Simulation summary

formula & method & remark & E$_a$ from the adsorbed reactant [eV] \\
\hline
reaction MoHCp2* → MoCp2* + H* on Mo(110) & rev-vdW-DF2 & this method missed its lab check & 0.10 \\